Simulation summary

The band of the antisymmetric Si-H stretch of SiH3 bonded to Ge (2 modes per cell) at the reacting site after the step SiH3Cl(g) → SiH3* + Cl* (at the two atoms of one dimer (bare Ge and bare Ge)) on otherwise H-covered Si(001)-2×1 (2.4 nm² cell) was studied in DFT-PBEsol (remark: not checked against measurements; the product may have lower forms; rough, from few k-points), where its in-plane IR intensity per cell (x + y) equals 120 km/mol.

Within r²SCAN+rVV10, the band of the Mo-O stretch of OH bonded to Mo (one mode per cell) at the reacting site after the step O-MoCl4* + H2O + H2O → O-MoCl3(OH)* + HCl + H2O (earlier: MoCl5 binds at O-H and loses Cl as HCl) on Q³ α-cristobalite SiO2(101) surface (4.9 SiOH nm⁻²) (1.6 nm² surface cell) (remark: not checked against measurements; the product may have lower forms) is found to have an infrared intensity per cell for polarization perpendicular to the surface of 13 km/mol.

The band of the scissor of NH2 bonded to Si (2 modes per cell) at the reacting site after the step N-H* + Si(nPr)Cl3 → N-Si(nPr)Cl2* + HCl on β-Si3N4(0001) functionalized with NH2 at 6.0/nm² and NH at 6.0/nm² (1.5 nm² surface cell) was studied in rev-vdW-DF2 (remark: not checked against measurements; the product may have lower forms), where its infrared intensity per cell for polarization perpendicular to the surface equals 26 km/mol.